Simulation summary

Na₂S₂Zn (Ibam, No. 72) by MACE-MPA-0 (machine-learned potential) => formation energy -0.99 eV/atom
ordered Cd₀.₂Zn₀.₈Te₀.₃S₀.₃Se₀.₄ (Pm, No. 6) by LDA => formation energy -0.58 eV/atom